La2Zn4Ga3Al [P-4m2] was studied in r²SCAN, where its density of states at the Fermi level equals 0.29 per eV per atom.